## (001)-oriented monoclinic P21/c Hf0.5Zr0.5O2 between two Ta-ended TaN(111) electrodes, short-circuited, 8 cation planes thick, ordered alloy, clamped to the polar phase's lattice, twofold axis a along the polar phase's long axis, rock-salt TaN strained to fit the film, abrupt single-domain model
TASK on r2SCAN+rVV10 geometries results
remark: not checked against measurements
out-of-plane electric field strength in the film: 0.0 MV/cm